Crystal & Case & Theory & Remark & Result \\
\hline
clean Ru(0001) & reaction Ru(acac)2(CO)2 → Ru(acac)2(CO)* + CO* (Ru(acac)2(CO)2 = bis(acetylacetonato)dicarbonylruthenium) at a full inhibitor layer of bis(dimethylamino)dimethylsilane (bound by SiMe2(NMe2)2 → SiC6H17N2* + ½ H2; 1.9 per nm²), less one molecule per cell,, slab cell with a surface area of 1.57 nm² & r2SCAN+rVV10 & not checked against measurements & transition-state energy relative to the separated reactants -2.54 eV; activation barrier relative to the adsorbed state 0.09 eV; ΔE$_{TS}$, inhibited minus uninhibited surface, each at its best site 1.28 eV; adsorbed-product state energy with respect to the isolated reactants -3.00 eV \\
amorphous HfO$_2$ with 6.7 OH per 100 Å² of surface & reaction [C4H7O2]* + Hf(NMe2)4 → NMe2* + [C4H7O2]Hf(NMe2)3* (Hf(NMe2)4 = tetrakis(dimethylamido)hafnium) at a full inhibitor layer of butanoic acid (bound by nPrCOOH + OH* → C4H7O2* + H2O; 5.0 per nm²), at a gas pressure of 10 Pa, in a 1.19 nm² simulation cell & transition-state theory on HSE06-D3(BJ)//r2SCAN+rVV10 & not checked against measurements; from a constrained structure, not a true saddle; one patch of a glass that a learned potential made; with estimated vibrations & Arrhenius activation energy at 250 °C, relative to the adsorbed state 3.66 eV; log k (base 10, k in s⁻¹) for the surface reaction from the adsorbed state at 250 °C -27.7; log10 γ (γ = reaction probability per collision) at 250 °C -41.0 \\
clean TiN (100) facet & reaction GaMe3 → GaMe2* + Me* (GaMe3 = trimethylgallium) at a full inhibitor layer of butanethiol (bound by BuSH → C4H9S* + ½ H2; 5.6 per nm²), less one molecule per cell,, at a gas pressure of 10 Pa, in a 1.78 nm² simulation cell & transition-state theory on r2SCAN+rVV10 & not checked against measurements; from a constrained structure, not a true saddle; the inhibitors move aside, over an unknown barrier; the product can fall back, so it assumes a further step that takes 1 s; the reference layer relaxed to a lower form; with estimated vibrations & log10 of the site-normalized net reaction rate in s⁻¹ at 150 °C, with competing channels neglected -21.4; log10 of the site-normalized net reaction rate in s⁻¹ at 250 °C, with competing channels neglected -20.2; log10 of the site-normalized net reaction rate in s⁻¹ at 350 °C, with competing channels neglected -19.4 \\
clean Cu(111) & reaction 2 PC8H18O3* → PC8H18O2* + PC8H17O3* + HO* at a full inhibitor layer of octylphosphonic acid (bound by OctPO3H2 → PC8H18O3* + ½ H2; 5.4 per nm²), slab cell with a surface area of 1.48 nm² & rev-vdW-DF2//r2SCAN+rVV10 & r2SCAN+rVV10 missed its lab check on layers' densities and losses; a lower path may exist; other bonds change too & barrier height 2.60 eV \\
NH$_2$-functionalized α-cristobalite SiO$_2$(101) (4.9 groups nm⁻²) & (cyclopentadienyl)tris(dimethylamido)hafnium adsorbed, at a gas pressure of 10 Pa, in a 1.63 nm² simulation cell & transition-state theory on r2SCAN+rVV10 & not checked against measurements; the slab has a lower form; the surface is metastable, as it has a lower form & log₁₀ of the equilibrium fractional surface coverage of the undissociated molecule at 250 °C, reactions excluded -7.1 \\
bare Pt(111) & reaction [C4H10O3P]* + Ru(tmm)(CO)3 → [C4H10O3P]Ru(tmm)(CO)2* + CO (Ru(tmm)(CO)3 = tricarbonyl(trimethylenemethane)ruthenium) at a full inhibitor layer of butylphosphonic acid (bound by BuPO3H2 → PC4H10O3* + ½ H2; 4.8 per nm²), 1.67 nm² cell & rev-vdW-DF2//r2SCAN+rVV10 & not checked against measurements; an unconfirmed saddle & transition-state energy relative to the separated reactants 1.40 eV; activation barrier relative to the adsorbed state 1.70 eV \\
clean W(110) & reaction [C6H5O3P]H* + Hf(NMe2)4 → [C6H5O3P]Hf(NMe2)3* + HNMe2 (Hf(NMe2)4 = tetrakis(dimethylamido)hafnium) at a full inhibitor layer of phenylphosphonic acid (bound by PhPO3H2 → PC6H6O3* + ½ H2; 2.0 per nm²), slab cell with a surface area of 1.48 nm² & r2SCAN+rVV10 & not checked against measurements; other bonds change too & adsorbed-product state energy with respect to the isolated reactants -3.44 eV; ΔE$_{rxn}$ (separated reactants → separated products) -3.22 eV \\
OH-terminated a-MoO$_3$ (4.1 OH/nm²) as a model for molybdenum native oxide & reaction O-H* + Ru(tmm)(CO)3 → O-Ru(CO)3(tmm·H)* (Ru(tmm)(CO)3 = tricarbonyl(trimethylenemethane)ruthenium) at a full inhibitor layer of aniline (bound by aniline + OH* → C6H6N* + H2O; 2.7 per nm²), less one molecule per cell,, at a gas pressure of 10 Pa, in a 1.46 nm² simulation cell & transition-state theory on HSE06-D3(BJ)//r2SCAN+rVV10 & not checked against measurements; from a constrained structure, not a true saddle; one patch of a glass that a learned potential made; with estimated vibrations & Arrhenius activation energy at 250 °C, relative to the adsorbed state 1.22 eV; log k (base 10, k in s⁻¹) for the surface reaction from the adsorbed state at 250 °C 1.4; log10 of the one-way (forward) rate per site in s⁻¹ at 250 °C, with no reverse reaction -2.6 \\